First-principles data

With r²SCAN, we obtain for Hf2CrMn3 (R-3m) (-1.5% uniaxial strain along [1-100]) (remark: doubtful) a net magnetic moment of 0.57 μB/atom.
With LDA, we obtain for Ba2CrNbS6 (Fm-3m) (remark: not the ground state) a net magnetic moment of 0.29 μB/atom.
With r2SCAN-L, we obtain for MnRhPtAl (F-43m) a net magnetic moment of 1.20 μB/atom.
With r²SCAN, we obtain for TiAg3 (P6_3/mmc) (+2% biaxial strain in the (0001) plane) a net magnetic moment of 0.42 μB/atom.
Calculations on Ni3In (Pm-3m) with PBEsol yield a net magnetic moment of 0.17 μB/atom.
Calculations on TiAu2 (I4/mmm) with vdW-DF-cx yield a net magnetic moment of 0.11 μB/atom.
Calculations on MnF3 (R-3c) (on the lattice of CoF3) with WC yield a net magnetic moment of 1.00 μB/atom.
With PBEsol, we obtain for Fe3CoMn2 (P4/mmm) (remark: doubtful) a net magnetic moment of 0.46 μB/atom.
Calculations on TaPd2Ni (P4/mmm) with LDA yield a net magnetic moment of 0.00 μB/atom.
Calculations on InFeF6 (P-1) (-1.5% uniaxial strain along [11-20], other dimensions held) with PBEsol0 yield a net magnetic moment of 0.00 μB/atom.
Calculations on H4CuO2Br2 (C2/m) with PBEsol+U (remark: not the ground state) yield a net magnetic moment of 0.11 μB/atom.
With WC, we obtain for B2 NiMn (Pm-3m) (+1.5% uniaxial strain along [111]) a net magnetic moment of 2.19 μB/atom.
With mBEEF, we obtain for La2Co2O3S2 (I4/mmm) (remark: not the ground state) a net magnetic moment of 0.67 μB/atom.
With WC, we obtain for FeNi5 (P4/mmm) a net magnetic moment of 0.94 μB/atom.
Calculations on CoMn3Ni4 (P4/mmm) (+2.4% uniaxial strain along [110], other dimensions held) with BLYP (remark: not the ground state) yield a net magnetic moment of 1.01 μB/atom.
With r²SCAN, we obtain for L12 CrNi3 (+2% uniaxial strain along [001]) a net magnetic moment of 0.55 μB/atom.
With HSE06, we obtain for TiAl3-type VPd3 (+2% biaxial strain in the (001) plane, other dimensions held) (remark: doubtful: the cells may be in different spin or electronic states, so their differences needn't come from the stated change) a net magnetic moment of 0.65 μB/atom.
Calculations on dinickel silicide (Ni2Si) (Fm-3m) (on the lattice of Ir2Si) with LAK yield a net magnetic moment of 0.14 μB/atom.
With PBEsol, we obtain for Fe2Pd3Ni (C2/m) a net magnetic moment of 1.28 μB/atom.
With HISS, we obtain for CoNiZn2 (P4/mmm) a net magnetic moment of 0.38 μB/atom.
Calculations on RuCoPbO6 (P312) (at 8 GPa) with LDA+U yield a net magnetic moment of 0.12 μB/atom.
With LDA, we obtain for Sc2MnFeAu8 (I4/mmm) a net magnetic moment of 0.57 μB/atom.
With LAK, we obtain for MgCuNiAl (F-43m) (on the lattice of MgPtNiAl) a net magnetic moment of 0.00 μB/atom.
Calculations on EuNi3 (R-3m) with PBEsol yield a net magnetic moment of 1.57 μB/atom.